Relaxed structures from a DFT study of B on Ga's site next to a vacancy of Ga in GaN (P63mc)

They can include metastable forms and reference structures, such as a clean host or a free molecule. Learned potentials proposed many of the starting structures, and made any amorphous part.

A periodic cell (BGa148N150, net moment 3 μB), relaxed in DD-r2SCAN (18.4% exact exchange):
299
Lattice="15.8551 0 0 -7.9275 13.7309 0 0 0 15.4707" pbc="T T T"
B -0.036 1.756 0.015
Ga 3.043 1.83 0.035
Ga 6.307 1.835 0
Ga 9.523 1.829 -0.001
Ga 12.745 1.836 0.005
Ga -1.578 4.517 0.03
Ga 4.781 4.612 0.033
Ga 7.934 4.575 0.003
Ga 11.098 4.571 0.004
Ga -3.162 7.305 0.001
Ga -0.035 7.327 0.034
Ga 3.222 7.348 0.033
Ga 6.356 7.332 0.003
Ga 9.522 7.323 0.001
Ga -4.764 10.083 0
Ga -1.595 10.079 0.004
Ga 1.585 10.073 0.002
Ga 4.773 10.097 0.003
Ga 7.932 10.068 0.002
Ga -3.193 12.828 0.005
Ga -0.007 12.821 0.002
Ga 3.177 12.822 0.003
Ga 6.381 12.846 0.009
Ga -6.396 12.859 0.006
N -0.011 1.806 1.663
N 3.155 1.83 1.95
N 6.332 1.831 1.943
N 9.513 1.829 1.943
N 12.684 1.83 1.939
N -1.588 4.57 1.945
N 7.93 4.575 1.947
N 11.099 4.574 1.946
N -3.165 7.318 1.943
N 6.346 7.325 1.947
N 9.518 7.322 1.945
N -4.756 10.071 1.943
N -1.587 10.073 1.947
N 1.584 10.072 1.946
N 4.76 10.076 1.945
N 7.93 10.066 1.945
N -6.35 12.812 1.941
N -3.176 12.818 1.946
N -0.004 12.817 1.945
N 3.169 12.815 1.945
N 6.344 12.812 1.943
N 1.595 4.584 1.971
N 4.768 4.585 1.954
N -0.006 7.33 1.954
N 3.182 7.334 1.955
Ga 0.042 3.641 2.445
Ga 1.544 0.93 2.513
Ga 14.297 0.931 2.509
Ga 3.143 3.686 2.54
Ga 1.587 6.374 2.542
Ga 4.741 0.921 2.575
Ga 7.922 0.918 2.575
Ga 11.101 0.915 2.575
Ga 6.342 3.661 2.584
Ga 9.514 3.659 2.581
Ga 12.686 3.658 2.579
Ga -1.578 6.398 2.583
Ga 4.759 6.411 2.592
Ga 7.931 6.407 2.58
Ga 11.103 6.405 2.58
Ga -3.171 9.152 2.577
Ga 0 9.156 2.585
Ga 3.171 9.16 2.584
Ga 6.343 9.155 2.581
Ga 9.516 9.153 2.58
Ga -4.762 11.904 2.575
Ga -1.591 11.904 2.58
Ga 1.583 11.903 2.579
Ga 4.757 11.906 2.579
Ga 7.926 11.895 2.579
N 1.566 0.921 4.473
N 4.752 0.914 4.519
N 7.925 0.917 4.522
N 11.099 0.915 4.519
N 14.281 0.921 4.471
N -0.005 3.637 4.454
N 3.181 3.659 4.511
N 6.344 3.661 4.527
N 9.514 3.661 4.525
N 12.681 3.66 4.518
N -1.584 6.404 4.523
N 1.585 6.417 4.515
N 4.759 6.41 4.532
N 7.929 6.408 4.525
N 11.1 6.406 4.525
N -3.172 9.152 4.523
N -0.002 9.157 4.527
N 3.172 9.159 4.527
N 6.342 9.155 4.526
N 9.513 9.153 4.525
N -4.76 11.901 4.52
N -1.589 11.902 4.525
N 1.584 11.903 4.524
N 4.756 11.904 4.522
N 7.926 11.896 4.519
Ga -0.003 1.837 5.136
Ga 3.158 1.835 5.128
Ga 12.693 1.827 5.135
Ga -1.571 4.561 5.126
Ga 1.578 4.569 5.102
Ga -6.347 12.825 5.136
Ga 6.345 12.825 5.136
Ga 6.336 1.83 5.156
Ga 9.513 1.829 5.156
Ga 4.751 4.572 5.154
Ga 7.928 4.576 5.158
Ga 11.101 4.575 5.159
Ga -3.167 7.319 5.157
Ga 0.005 7.32 5.152
Ga 3.164 7.322 5.153
Ga 6.343 7.324 5.159
Ga 9.515 7.322 5.158
Ga -4.757 10.071 5.157
Ga -1.588 10.07 5.158
Ga 1.584 10.071 5.158
Ga 4.758 10.073 5.158
Ga 7.928 10.07 5.159
Ga -3.176 12.818 5.156
Ga -0.003 12.817 5.157
Ga 3.17 12.817 5.157
N -0.003 1.829 7.085
N 3.165 1.828 7.084
N 6.339 1.829 7.102
N 9.513 1.829 7.103
N 12.686 1.828 7.086
N -1.583 4.572 7.083
N 1.581 4.574 7.073
N 4.754 4.575 7.104
N 7.928 4.576 7.104
N 11.101 4.574 7.105
N -3.17 7.322 7.103
N -0.002 7.322 7.103
N 3.169 7.324 7.103
N 6.344 7.324 7.104
N 9.515 7.322 7.104
N -4.757 10.07 7.103
N -1.588 10.07 7.104
N 1.584 10.071 7.103
N 4.757 10.072 7.104
N 7.928 10.071 7.105
N -6.344 12.817 7.086
N -3.175 12.816 7.103
N -0.002 12.816 7.104
N 3.171 12.816 7.103
N 6.342 12.818 7.087
Ga 1.584 0.914 7.719
Ga 4.748 0.918 7.731
Ga 7.925 0.916 7.737
Ga 11.102 0.917 7.734
Ga 14.268 0.914 7.723
Ga 0.002 3.662 7.716
Ga 3.16 3.659 7.721
Ga 6.34 3.66 7.733
Ga 9.514 3.66 7.736
Ga 12.691 3.657 7.729
Ga -1.585 6.399 7.728
Ga 1.584 6.398 7.723
Ga 4.756 6.408 7.728
Ga 7.929 6.407 7.736
Ga 11.1 6.406 7.736
Ga -3.172 9.153 7.737
Ga -0.002 9.153 7.732
Ga 3.17 9.155 7.733
Ga 6.342 9.155 7.736
Ga 9.514 9.154 7.736
Ga -4.762 11.903 7.734
Ga -1.589 11.901 7.736
Ga 1.584 11.901 7.736
Ga 4.759 11.904 7.733
Ga 7.927 11.906 7.731
N 1.583 0.911 9.663
N 4.747 0.919 9.682
N 7.924 0.917 9.685
N 11.103 0.918 9.684
N 14.266 0.912 9.667
N -0.001 3.658 9.667
N 3.162 3.658 9.682
N 6.341 3.659 9.679
N 9.514 3.659 9.682
N 12.691 3.655 9.684
N -1.587 6.396 9.68
N 1.584 6.399 9.681
N 4.758 6.409 9.674
N 7.929 6.407 9.682
N 11.1 6.405 9.683
N -3.172 9.151 9.684
N -0.002 9.154 9.679
N 3.17 9.157 9.68
N 6.342 9.155 9.681
N 9.514 9.153 9.682
N -4.764 11.903 9.684
N -1.59 11.902 9.683
N 1.584 11.901 9.683
N 4.76 11.904 9.683
N 7.926 11.905 9.683
Ga -0.002 1.824 10.285
Ga 3.156 1.823 10.316
Ga 6.335 1.83 10.317
Ga 9.513 1.829 10.316
Ga 12.693 1.825 10.325
Ga -1.578 4.567 10.323
Ga 1.573 4.569 10.312
Ga 4.755 4.578 10.299
Ga 7.927 4.575 10.313
Ga 11.102 4.573 10.311
Ga -3.168 7.319 10.316
Ga -0.004 7.322 10.303
Ga 3.173 7.324 10.301
Ga 6.343 7.323 10.312
Ga 9.515 7.322 10.314
Ga -4.757 10.071 10.316
Ga -1.587 10.07 10.315
Ga 1.584 10.069 10.314
Ga 4.757 10.072 10.314
Ga 7.928 10.071 10.311
Ga -6.346 12.824 10.324
Ga -3.176 12.818 10.315
Ga -0.003 12.816 10.316
Ga 3.171 12.816 10.314
Ga 6.342 12.823 10.322
N -0.004 1.819 12.211
N 4.752 4.581 12.245
N -0.005 7.322 12.248
N 3.174 7.323 12.247
N 3.135 1.822 12.272
N 6.326 1.83 12.266
N 9.515 1.827 12.264
N 12.705 1.819 12.282
N -1.563 4.554 12.283
N 1.559 4.562 12.292
N 7.926 4.575 12.259
N 11.103 4.572 12.257
N -3.162 7.315 12.265
N 6.344 7.324 12.258
N 9.517 7.321 12.26
N -4.756 10.074 12.264
N -1.588 10.071 12.261
N 1.584 10.068 12.262
N 4.758 10.075 12.261
N 7.929 10.07 12.256
N -6.35 12.835 12.28
N -3.179 12.82 12.261
N -0.004 12.817 12.262
N 3.17 12.815 12.26
N 6.345 12.832 12.276
Ga 1.532 0.935 12.94
Ga 4.731 0.92 12.901
Ga 7.92 0.917 12.895
Ga 11.106 0.914 12.897
Ga 14.31 0.93 12.934
Ga 0.005 3.597 12.923
Ga 3.163 3.667 12.857
Ga 6.336 3.664 12.892
Ga 9.514 3.66 12.892
Ga 12.686 3.656 12.897
Ga -1.575 6.392 12.894
Ga 1.583 6.401 12.855
Ga 4.757 6.41 12.888
Ga 7.93 6.407 12.893
Ga 11.102 6.403 12.892
Ga -3.171 9.152 12.894
Ga -0.003 9.152 12.893
Ga 3.173 9.155 12.892
Ga 6.343 9.156 12.891
Ga 9.514 9.153 12.892
Ga -4.766 11.909 12.897
Ga -1.593 11.904 12.893
Ga 1.583 11.901 12.893
Ga 4.76 11.909 12.894
Ga 7.926 11.897 12.894
N 4.683 0.932 14.847
N 7.915 0.923 14.841
N 11.138 0.922 14.842
N 3.347 3.569 14.77
N 6.344 3.667 14.837
N 9.515 3.659 14.836
N 12.678 3.656 14.836
N -1.562 6.351 14.842
N 4.769 6.418 14.834
N 7.935 6.408 14.838
N 11.105 6.402 14.836
N 1.596 6.646 14.766
N -3.173 9.149 14.841
N -0.01 9.159 14.84
N 3.186 9.178 14.839
N 6.346 9.16 14.836
N 9.516 9.153 14.836
N -4.793 11.935 14.843
N -1.602 11.912 14.839
N 1.585 11.908 14.839
N 4.782 11.939 14.84
N 7.924 11.891 14.834
N 1.337 1.027 14.921
N 14.466 1.004 14.918
N -0.223 3.216 14.861

A periodic cell (BGa148N150, charge -1, net moment 2 μB), relaxed in DD-r2SCAN (18.4% exact exchange):
299
Lattice="15.8551 0 0 -7.9275 13.7309 0 0 0 15.4707" pbc="T T T"
B -0.038 1.757 0.017
Ga 3.041 1.835 0.04
Ga 6.305 1.839 0
Ga 9.523 1.831 -0.001
Ga 12.746 1.841 0.006
Ga -1.563 4.53 0.027
Ga 4.77 4.624 0.028
Ga 7.931 4.578 0.002
Ga 11.103 4.575 0.003
Ga -3.146 7.306 -0.001
Ga 6.341 7.333 0.001
Ga 9.522 7.324 0.002
Ga -4.763 10.084 0
Ga -1.589 10.076 0.003
Ga 4.766 10.092 0.001
Ga 7.931 10.068 0.003
Ga -3.193 12.831 0.006
Ga -0.007 12.819 0.001
Ga 3.176 12.82 0.002
Ga 6.38 12.847 0.01
Ga -6.396 12.861 0.008
N -0.014 1.801 1.666
N 6.333 1.831 1.945
N 9.513 1.829 1.944
N 12.684 1.83 1.941
N -1.587 4.568 1.945
N 7.93 4.575 1.947
N 11.099 4.575 1.946
N -3.165 7.318 1.943
N -0.002 7.326 1.941
N 3.177 7.329 1.942
N 6.346 7.325 1.947
N 9.518 7.322 1.947
N -4.757 10.072 1.945
N -1.589 10.074 1.948
N 1.584 10.072 1.941
N 4.761 10.077 1.947
N 7.93 10.066 1.947
N -6.35 12.812 1.944
N -3.176 12.817 1.948
N -0.004 12.817 1.946
N 3.169 12.816 1.945
N 6.343 12.811 1.945
N 3.158 1.823 1.953
N 1.594 4.554 2.033
N 4.766 4.582 1.953
Ga 1.543 0.933 2.515
Ga 14.297 0.931 2.51
Ga 0.046 3.64 2.46
Ga 1.586 6.353 2.517
Ga 4.742 0.919 2.577
Ga 7.921 0.917 2.575
Ga 11.101 0.915 2.574
Ga 3.139 3.683 2.554
Ga 6.338 3.663 2.582
Ga 9.515 3.661 2.58
Ga 12.689 3.661 2.577
Ga -1.566 6.401 2.569
Ga 4.746 6.413 2.578
Ga 7.927 6.408 2.578
Ga 11.106 6.406 2.578
Ga 0.003 9.143 2.568
Ga 3.168 9.146 2.568
Ga -3.168 9.15 2.574
Ga 6.34 9.154 2.578
Ga 9.515 9.152 2.579
Ga -4.762 11.904 2.576
Ga -1.59 11.9 2.579
Ga 1.583 11.897 2.574
Ga 4.756 11.902 2.577
Ga 7.925 11.894 2.579
N 1.565 0.92 4.477
N 4.753 0.911 4.522
N 7.926 0.916 4.523
N 11.098 0.915 4.52
N 14.279 0.917 4.474
N -0.018 3.628 4.473
N 3.192 3.65 4.529
N 6.347 3.66 4.527
N 9.514 3.66 4.526
N 12.678 3.659 4.519
N -1.585 6.402 4.518
N 1.584 6.419 4.514
N 4.759 6.408 4.526
N 7.93 6.407 4.524
N 11.099 6.406 4.524
N -3.173 9.152 4.522
N -0.003 9.157 4.52
N 3.173 9.159 4.52
N 6.343 9.155 4.525
N 9.513 9.153 4.526
N -4.76 11.901 4.521
N -1.589 11.901 4.526
N 1.583 11.902 4.522
N 4.755 11.903 4.523
N 7.926 11.895 4.521
Ga -0.006 1.834 5.144
Ga 3.16 1.832 5.134
Ga 12.693 1.828 5.135
Ga -1.573 4.563 5.129
Ga 1.577 4.568 5.081
Ga 0.008 7.318 5.143
Ga 3.16 7.319 5.144
Ga 1.584 10.067 5.149
Ga -6.347 12.825 5.137
Ga 6.343 12.823 5.137
Ga 6.336 1.83 5.155
Ga 9.513 1.829 5.156
Ga 4.753 4.573 5.155
Ga 7.928 4.576 5.157
Ga 11.101 4.575 5.158
Ga -3.164 7.318 5.153
Ga 6.34 7.322 5.154
Ga 9.515 7.322 5.157
Ga -4.756 10.07 5.157
Ga -1.585 10.067 5.153
Ga 4.754 10.07 5.153
Ga 7.927 10.068 5.159
Ga -3.174 12.816 5.156
Ga -0.002 12.816 5.156
Ga 3.169 12.815 5.155
N -0.003 1.825 7.092
N 3.165 1.825 7.089
N 6.339 1.829 7.103
N 9.513 1.829 7.104
N 12.685 1.828 7.088
N -1.586 4.573 7.085
N 1.58 4.572 7.064
N 4.757 4.576 7.105
N 7.929 4.576 7.104
N 11.101 4.574 7.106
N -3.171 7.322 7.101
N -0.004 7.323 7.097
N 3.171 7.325 7.096
N 6.345 7.325 7.1
N 9.515 7.323 7.104
N -4.757 10.07 7.104
N -1.588 10.07 7.101
N 1.584 10.071 7.097
N 4.757 10.072 7.101
N 7.928 10.071 7.105
N -6.344 12.816 7.088
N -3.174 12.815 7.104
N -0.002 12.816 7.103
N 3.17 12.816 7.103
N 6.341 12.817 7.088
Ga 1.583 0.913 7.724
Ga 4.748 0.918 7.734
Ga 7.925 0.915 7.738
Ga 11.102 0.917 7.735
Ga 14.267 0.914 7.727
Ga 0.004 3.664 7.713
Ga 3.158 3.662 7.716
Ga 6.34 3.661 7.734
Ga 9.514 3.661 7.738
Ga 12.692 3.658 7.732
Ga -1.583 6.4 7.728
Ga 1.584 6.397 7.714
Ga 4.754 6.409 7.727
Ga 7.927 6.408 7.736
Ga 11.102 6.407 7.736
Ga -3.17 9.152 7.736
Ga 0 9.151 7.73
Ga 3.169 9.153 7.73
Ga 6.34 9.155 7.735
Ga 9.514 9.154 7.737
Ga -4.762 11.903 7.735
Ga -1.588 11.899 7.736
Ga 1.584 11.898 7.736
Ga 4.759 11.902 7.733
Ga 7.926 11.905 7.732
N 1.583 0.911 9.666
N 4.748 0.919 9.683
N 7.924 0.917 9.686
N 11.103 0.918 9.686
N 14.265 0.913 9.67
N 0 3.66 9.662
N 3.162 3.66 9.676
N 6.343 3.66 9.68
N 9.514 3.66 9.684
N 12.69 3.656 9.686
N -1.587 6.397 9.676
N 1.585 6.402 9.667
N 4.759 6.41 9.669
N 7.929 6.408 9.681
N 11.101 6.406 9.683
N -3.172 9.152 9.683
N -0.001 9.155 9.674
N 3.17 9.158 9.674
N 6.342 9.156 9.68
N 9.514 9.154 9.683
N -4.764 11.904 9.685
N -1.59 11.902 9.682
N 1.584 11.901 9.682
N 4.76 11.904 9.682
N 7.926 11.906 9.685
Ga -0.002 1.83 10.288
Ga 3.156 1.829 10.317
Ga 6.335 1.832 10.32
Ga 9.513 1.829 10.319
Ga 12.693 1.826 10.329
Ga -1.574 4.569 10.324
Ga 1.574 4.578 10.317
Ga 4.753 4.581 10.298
Ga 7.927 4.577 10.316
Ga 11.103 4.574 10.314
Ga -3.165 7.319 10.318
Ga 0.001 7.32 10.308
Ga 3.169 7.322 10.306
Ga 6.34 7.324 10.313
Ga 9.515 7.322 10.316
Ga -4.756 10.071 10.318
Ga -1.584 10.068 10.317
Ga 1.584 10.066 10.317
Ga 4.753 10.07 10.316
Ga 7.927 10.071 10.313
Ga -6.346 12.826 10.328
Ga -3.175 12.819 10.318
Ga -0.002 12.815 10.318
Ga 3.17 12.815 10.316
Ga 6.341 12.824 10.325
N -0.004 1.824 12.212
N 4.755 4.583 12.239
N -0.009 7.324 12.236
N 3.179 7.325 12.234
N 3.136 1.826 12.27
N 6.327 1.832 12.268
N 9.515 1.828 12.266
N 12.705 1.821 12.284
N -1.561 4.556 12.281
N 1.561 4.57 12.276
N 7.927 4.576 12.261
N 11.104 4.573 12.259
N -3.163 7.317 12.264
N 6.346 7.326 12.257
N 9.517 7.322 12.261
N -4.757 10.076 12.265
N -1.588 10.073 12.259
N 1.584 10.068 12.26
N 4.759 10.078 12.259
N 7.93 10.072 12.257
N -6.35 12.838 12.282
N -3.179 12.823 12.263
N -0.004 12.818 12.262
N 3.17 12.817 12.261
N 6.345 12.834 12.278
Ga 1.533 0.941 12.941
Ga 4.729 0.924 12.903
Ga 7.919 0.918 12.898
Ga 11.107 0.914 12.9
Ga 14.312 0.934 12.936
Ga 0.019 3.612 12.924
Ga 3.154 3.681 12.852
Ga 6.332 3.669 12.895
Ga 9.514 3.662 12.894
Ga 12.691 3.661 12.9
Ga -1.566 6.397 12.898
Ga 1.584 6.42 12.939
Ga 4.749 6.415 12.889
Ga 7.928 6.41 12.896
Ga 11.105 6.406 12.896
Ga -0.001 9.142 12.904
Ga 3.17 9.146 12.903
Ga -3.167 9.152 12.896
Ga 6.34 9.157 12.893
Ga 9.514 9.155 12.894
Ga -4.765 11.911 12.9
Ga -1.592 11.902 12.896
Ga 1.583 11.896 12.896
Ga 4.759 11.907 12.897
Ga 7.925 11.899 12.896
N 4.682 0.935 14.849
N 7.914 0.926 14.843
N 11.138 0.924 14.845
N 3.359 3.559 14.757
N 6.342 3.67 14.839
N 9.516 3.661 14.838
N 12.682 3.659 14.839
N -1.562 6.357 14.84
N 4.766 6.424 14.831
N 7.933 6.412 14.84
N 11.106 6.406 14.839
N 1.596 6.53 14.784
N -3.176 9.153 14.841
N -0.022 9.172 14.841
N 3.197 9.19 14.84
N 6.348 9.164 14.836
N 9.516 9.156 14.837
N -4.794 11.938 14.845
N -1.606 11.918 14.84
N 1.585 11.912 14.84
N 4.785 11.945 14.841
N 7.925 11.893 14.836
N 1.338 1.027 14.922
N 14.465 1.004 14.919
N -0.226 3.211 14.858
Ga 0.048 7.288 15.462
Ga 3.136 7.306 15.46
Ga 1.584 10.06 15.461

A periodic cell (BGa148N150, charge -2, net moment 1 μB), relaxed in DD-r2SCAN (18.4% exact exchange):
299
Lattice="15.8551 0 0 -7.9275 13.7309 0 0 0 15.4707" pbc="T T T"
B -0.026 1.755 0.008
Ga 12.751 1.84 0.005
Ga 3.063 1.916 0
Ga -1.553 4.53 0.026
Ga 7.928 4.574 0
Ga 11.108 4.574 0.003
Ga -3.147 7.306 0
Ga 9.52 7.322 0.002
Ga -4.765 10.085 0
Ga -1.591 10.08 0.005
Ga 4.768 10.089 0
Ga 7.93 10.067 0.003
Ga -3.189 12.83 0.005
Ga -0.008 12.82 -0.001
Ga 3.179 12.82 0.002
Ga 6.384 12.848 0.008
Ga -6.389 12.875 0.004
N -0.013 1.803 1.665
N 3.16 1.826 1.941
N 6.334 1.83 1.94
N 9.515 1.829 1.944
N 12.685 1.831 1.942
N -1.591 4.57 1.946
N 4.765 4.581 1.942
N 7.934 4.577 1.949
N 11.1 4.575 1.948
N -3.167 7.319 1.946
N -0.009 7.336 1.946
N 3.176 7.332 1.943
N 6.346 7.325 1.946
N 9.518 7.322 1.948
N -4.758 10.071 1.946
N 1.584 10.074 1.943
N 4.762 10.078 1.948
N 7.93 10.066 1.948
N -6.35 12.812 1.943
N -0.003 12.817 1.946
N 3.171 12.817 1.946
N 6.344 12.811 1.945
N -1.591 10.076 1.952
N -3.175 12.813 1.95
N 1.576 4.571 2.098
Ga 1.554 0.941 2.498
Ga 14.302 0.932 2.508
Ga 0.04 3.64 2.466
Ga 3.135 3.687 2.525
Ga 1.582 6.366 2.524
Ga 4.736 0.925 2.562
Ga 7.918 0.92 2.569
Ga 11.102 0.916 2.573
Ga 6.329 3.667 2.566
Ga 9.513 3.661 2.578
Ga 12.689 3.662 2.577
Ga -1.566 6.402 2.571
Ga 4.744 6.402 2.564
Ga 7.925 6.407 2.575
Ga 11.105 6.406 2.578
Ga 0 9.148 2.571
Ga 3.17 9.145 2.565
Ga -3.169 9.152 2.575
Ga 6.34 9.151 2.576
Ga 9.515 9.152 2.579
Ga -4.762 11.906 2.573
Ga -1.591 11.904 2.579
Ga 1.583 11.898 2.573
Ga 4.758 11.903 2.576
Ga 7.928 11.896 2.576
N 1.565 0.92 4.471
N 4.754 0.91 4.515
N 7.927 0.917 4.521
N 11.099 0.915 4.521
N 14.278 0.916 4.474
N -0.029 3.624 4.482
N 3.193 3.65 4.521
N 6.348 3.661 4.52
N 9.515 3.66 4.526
N 12.676 3.66 4.52
N -1.586 6.403 4.522
N 1.583 6.433 4.525
N 4.759 6.409 4.521
N 7.93 6.408 4.524
N 11.099 6.406 4.526
N -3.174 9.153 4.525
N -0.005 9.161 4.524
N 3.174 9.162 4.52
N 6.344 9.155 4.524
N 9.513 9.153 4.527
N -4.76 11.9 4.521
N -1.588 11.902 4.527
N 1.584 11.904 4.523
N 4.756 11.904 4.523
N 7.926 11.895 4.52
Ga -0.004 1.832 5.143
Ga 3.16 1.836 5.124
Ga 6.334 1.832 5.148
Ga 12.694 1.828 5.135
Ga -1.575 4.563 5.133
Ga 1.577 4.57 5.057
Ga 4.75 4.572 5.145
Ga 0.007 7.322 5.147
Ga 3.163 7.321 5.143
Ga 1.585 10.068 5.15
Ga -6.347 12.828 5.133
Ga 6.344 12.823 5.136
Ga 9.512 1.83 5.155
Ga 7.925 4.575 5.153
Ga 11.1 4.574 5.159
Ga -3.165 7.318 5.154
Ga 6.337 7.32 5.151
Ga 9.514 7.321 5.157
Ga -4.757 10.071 5.157
Ga -1.586 10.07 5.155
Ga 4.755 10.07 5.153
Ga 7.927 10.069 5.158
Ga -3.175 12.82 5.153
Ga -0.002 12.818 5.155
Ga 3.17 12.816 5.155
N -0.003 1.824 7.091
N 3.165 1.823 7.082
N 6.34 1.829 7.097
N 9.513 1.829 7.104
N 12.686 1.828 7.088
N -1.588 4.574 7.088
N 1.58 4.573 7.052
N 4.758 4.576 7.098
N 7.929 4.576 7.101
N 11.101 4.574 7.107
N -3.172 7.322 7.103
N -0.006 7.325 7.1
N 3.173 7.327 7.096
N 6.346 7.325 7.098
N 9.515 7.322 7.104
N -4.757 10.07 7.105
N -1.588 10.071 7.103
N 1.585 10.072 7.098
N 4.758 10.072 7.101
N 7.928 10.071 7.105
N -6.344 12.815 7.085
N -3.174 12.816 7.102
N -0.001 12.817 7.103
N 3.171 12.816 7.104
N 6.342 12.817 7.088
Ga 1.586 0.914 7.722
Ga 4.747 0.92 7.731
Ga 7.923 0.917 7.738
Ga 11.102 0.917 7.736
Ga 14.269 0.915 7.728
Ga 0.009 3.666 7.71
Ga 3.157 3.663 7.709
Ga 6.337 3.661 7.732
Ga 9.513 3.661 7.738
Ga 12.693 3.658 7.735
Ga -1.583 6.4 7.731
Ga 1.585 6.394 7.711
Ga 4.755 6.407 7.726
Ga 7.926 6.406 7.735
Ga 11.101 6.406 7.738
Ga -3.17 9.152 7.738
Ga 0 9.151 7.733
Ga 3.169 9.152 7.732
Ga 6.34 9.153 7.735
Ga 9.514 9.154 7.738
Ga -4.762 11.904 7.735
Ga -1.589 11.901 7.737
Ga 1.584 11.899 7.737
Ga 4.76 11.901 7.735
Ga 7.928 11.906 7.733
N 1.583 0.91 9.661
N 4.749 0.919 9.678
N 7.924 0.917 9.685
N 11.103 0.918 9.686
N 14.266 0.912 9.67
N 0.003 3.66 9.658
N 3.163 3.658 9.663
N 6.343 3.659 9.674
N 9.515 3.66 9.684
N 12.692 3.656 9.688
N -1.587 6.396 9.678
N 1.586 6.4 9.662
N 4.76 6.409 9.664
N 7.929 6.407 9.68
N 11.101 6.406 9.684
N -3.172 9.152 9.684
N -0.001 9.156 9.675
N 3.171 9.158 9.674
N 6.342 9.155 9.68
N 9.514 9.154 9.683
N -4.764 11.903 9.684
N -1.59 11.902 9.682
N 1.584 11.901 9.683
N 4.761 11.904 9.683
N 7.927 11.905 9.684
Ga 0.003 1.831 10.289
Ga 3.156 1.833 10.325
Ga 6.331 1.833 10.323
Ga 9.512 1.829 10.321
Ga 12.694 1.826 10.331
Ga -1.568 4.567 10.327
Ga 1.583 4.574 10.327
Ga 4.749 4.577 10.305
Ga 7.923 4.575 10.318
Ga 11.104 4.573 10.317
Ga -3.163 7.318 10.321
Ga 0.005 7.317 10.31
Ga 3.169 7.318 10.308
Ga 6.338 7.32 10.316
Ga 9.514 7.32 10.318
Ga -4.755 10.072 10.32
Ga -1.583 10.068 10.32
Ga 1.585 10.065 10.321
Ga 4.754 10.068 10.319
Ga 7.926 10.071 10.315
Ga -6.344 12.829 10.33
Ga -3.176 12.823 10.32
Ga -0.003 12.816 10.32
Ga 3.171 12.815 10.318
Ga 6.343 12.824 10.327
N -0.003 1.823 12.211
N 4.759 4.585 12.23
N -0.009 7.324 12.235
N 3.18 7.324 12.233
N 3.134 1.817 12.259
N 6.327 1.831 12.266
N 9.516 1.827 12.266
N 12.706 1.82 12.284
N -1.557 4.554 12.283
N 1.571 4.568 12.266
N 7.929 4.575 12.26
N 11.107 4.572 12.261
N -3.163 7.316 12.266
N 6.348 7.326 12.256
N 9.518 7.321 12.261
N -4.756 10.075 12.265
N -1.587 10.072 12.26
N 1.585 10.067 12.262
N 4.759 10.077 12.261
N 7.929 10.071 12.258
N -6.35 12.835 12.282
N -3.177 12.82 12.261
N -0.003 12.817 12.263
N 3.171 12.816 12.262
N 6.346 12.833 12.278
Ga 1.541 0.947 12.945
Ga 4.722 0.93 12.916
Ga 7.915 0.92 12.901
Ga 11.108 0.915 12.902
Ga 14.318 0.936 12.936
Ga 0.041 3.614 12.927
Ga 3.168 3.671 12.943
Ga 6.322 3.671 12.907
Ga 9.513 3.662 12.897
Ga 12.698 3.661 12.902
Ga -1.561 6.395 12.899
Ga 1.587 6.404 12.945
Ga 4.747 6.404 12.893
Ga 7.926 6.406 12.897
Ga 11.106 6.405 12.897
Ga 0.001 9.138 12.907
Ga 3.17 9.138 12.907
Ga -3.166 9.152 12.897
Ga 6.34 9.152 12.896
Ga 9.514 9.153 12.895
Ga -4.763 11.913 12.901
Ga -1.594 11.903 12.898
Ga 1.583 11.895 12.899
Ga 4.761 11.905 12.899
Ga 7.928 11.899 12.899
N 7.921 0.923 14.844
N 11.142 0.924 14.846
N 3.285 3.597 14.776
N 6.365 3.672 14.841
N 9.527 3.662 14.839
N 12.689 3.66 14.84
N -1.565 6.36 14.842
N 4.766 6.416 14.83
N 7.937 6.412 14.84
N 11.107 6.406 14.841
N 1.58 6.576 14.779
N -3.178 9.152 14.843
N -0.028 9.184 14.843
N 3.2 9.192 14.843
N 6.35 9.16 14.839
N 9.516 9.154 14.838
N -4.793 11.932 14.845
N -1.602 11.911 14.841
N 1.588 11.911 14.842
N 4.788 11.944 14.843
N 7.928 11.892 14.838
N 4.699 0.902 14.851
N 1.336 1.025 14.922
N 14.463 1.001 14.918
N -0.224 3.21 14.854
Ga 6.295 1.844 15.458
Ga 9.522 1.831 15.469
Ga 4.696 4.567 15.456
Ga 0.042 7.303 15.465
Ga 3.137 7.292 15.456
Ga 6.332 7.318 15.468
Ga 1.586 10.056 15.46
